Simulation summary

* non-crystalline Al2O3 with 7.2 surface OH groups per square nanometer, reaction InMe3 → InC2H6* + CH3* (InMe3 = trimethylindium), lateral cell area: 1.11 nm²: r2SCAN+rVV10 (remark: one patch of a glass that a learned potential made; the slab has a lower form) transition-state Bader charge of the reacting Al atom 2.60 e, transition-state Bader charge of the reacting O atom -1.40 e, transition-state Bader charge of the reacting In atom 1.36 e, transition-state Bader charge of the reacting C atom -0.48 e
* SiO2(101) surface (α-cristobalite) bearing 4.9 OH/nm² as single silanols, reaction O-AlMe2* → O-Al(CH2)* + CH4 (hydrogen transfer between ligands; following O-H* + AlMe3 → O-AlMe2* + CH4; the grafted Al is bonded to one O and one OH of the surface), 1.63 nm² slab cell: r2SCAN+rVV10 transition-state Bader charge of the reacting Al atom 2.51 e, transition-state Bader charge of the reacting H atom 0.14 e